C in place of one Ta atom 4.6 Å below the Ta(110) surface, C relaxes off the site; rev-vdW-DF2; h_C above the clean-surface top atomic plane -4.62 angstrom; shift of C from its lattice site 1.47 angstrom; distance between C and the closest Ta atom 2.15 angstrom; QTAIM charge of C -1.61 e; max. host atom displacement 0.37 angstrom